Compound	Case	Method	Result
gas-phase protolysis Rh(CH2CHCHCH2)Cp + HI → Rh(CH2CHCHCH2)I + CpH	-	ωB97X-D3(BJ)	Rh–C bond distance (reacting bond, first reactant) 2.20 Å; first-reactant Mayer bond order for the Rh–C bond that undergoes reaction 1.89; Hirshfeld partial charge on the Rh atom of the first reactant 0.34 e; length of the reacting H–I bond in the second reactant 1.61 Å; second-reactant Mayer bond order for the H–I bond that undergoes reaction 0.99
an intermediate of the gas-phase ligand exchange Rh(EtCp)(CO)2 + AlH3 → RhH(CO)2 + AlH2(EtCp)	singlet, with both the old and the new bonds	ωB97X-D3(BJ)	distance between the Rh and C atoms whose bond is broken in the reaction 2.29 Å; Rh-C Mayer bond order (bond broken by the reaction) 0.68; distance between the Al and H atoms whose bond is broken in the reaction 1.78 Å; Al-H Mayer bond order (bond broken by the reaction) 0.36; Rh-H internuclear distance for the bond formed in going from reactants to products 1.65 Å; Mayer bond order (MBO) of the Rh–H bond created during the reaction 0.56